DFT results

the gas-phase dissociation GeF3Br → GeF3 + Br; CCSD(T)//ωB97X-D3(BJ) (remark: not checked against measurements); bond dissociation energy at 0 K: 3.46 eV
reaction IF₅(g) → IF₄(g) + F(g); CCSD(T)//ωB97X-D3(BJ) (remark: not checked against measurements); bond dissociation energy at 0 K: 3.98 eV
the gas-phase dissociation HN3 → N2 + NH, parent molecule: hydrazoic acid; PBE0-D3(BJ)//ωB97X-D3(BJ) (remark: not checked against measurements); bond dissociation energy at 0 K: 1.00 eV
the gas-phase dissociation SeH(NMe2) → Se(NMe2) + H; CCSD(T)//ωB97X-D3(BJ) (remark: not checked against measurements); bond dissociation energy at 0 K: 2.77 eV
the gas-phase dissociation LaMeCl2 → LaMeCl + Cl; CCSD(T)//ωB97X-D3(BJ) (remark: not checked against measurements); bond dissociation energy at 0 K: 5.26 eV
reaction GeF₄(OH₂)(g) → GeF₄(g) + H₂O(g); ωB97M-V//ωB97X-D3(BJ) (remark: not checked against measurements); bond dissociation energy at 0 K: 0.31 eV
reaction AsH₂I(g) → AsHI(g) + H(g); CCSD(T)//ωB97X-D3(BJ) (remark: not checked against measurements); bond dissociation energy at 0 K: 2.92 eV
gas-phase dissociation InMe(NEtMe) → In(NEtMe) + CH3; PBE0-D3(BJ)//ωB97X-D3(BJ) (remark: not checked against measurements); bond dissociation energy at 0 K: 0.80 eV
reaction SiF₂I₂(g) → SiF₂I(g) + I(g); PBE0-D3(BJ)//ωB97X-D3(BJ) (remark: not checked against measurements); bond dissociation energy at 0 K: 3.14 eV
reaction SiCl₃(O₂CH)(g) → SiCl₃(g) + O₂CH(g); PBE0-D3(BJ)//ωB97X-D3(BJ) (remark: not checked against measurements); bond dissociation energy at 0 K: 4.72 eV
gas-phase dissociation GeMeF3 → GeMeF2 + F; B2GP-PLYP-D3(BJ)//ωB97X-D3(BJ) (remark: not checked against measurements); bond dissociation energy at 0 K: 5.53 eV
reaction Pt(CO)₂(PF₃)(g) → Pt(CO)(PF₃)(g) + CO(g); PBE0-D3(BJ)//ωB97X-D3(BJ) (remark: not checked against measurements); bond dissociation energy at 0 K: 1.29 eV